Simulation summary

Si: silicon with 4 O added and 1 Si removed, structure 5922f3
functional: PBEsol
energy from the start: -0.85 eV